An O atom (bonded to 3 In at 2.03 to 2.18 Å) in amorphous InGaZnO4 of low density (5.53 g/cm³) (defect-free, quenched sample 5) was studied in LAK on r2SCAN geometries (remark: such values missed their lab check; a learned potential made the glass), where its ¹⁷O NMR quadrupolar coupling parameter C_Q equals 3.79 MHz.